Computed values

| compound | symmetry | theory | result |
|---|---|---|---|
| BeGePAs | Cc | DFT (r2SCAN) | cell parameter a 7.485 Å; lattice parameter b 7.485 Å; lattice parameter c 6.490 Å |
| CaAu3Zn3 | P63/m | PET-OMat-S (machine-learned potential) | elastic modulus C44 25.95 GPa; Hill-averaged Poisson ratio 0.394; longitudinal wave velocity of the polycrystalline aggregate 2.865 km/s; polycrystalline shear wave velocity 1.200 km/s; θD from elastic constants 151.8 K |